Simulation summary

Compound, Space group, Method, Energy relative to the I-4 order with 100% unlike pairs [meV/atom]
BeNaAgSiSe4, C2, r2SCAN meta-GGA, 32.36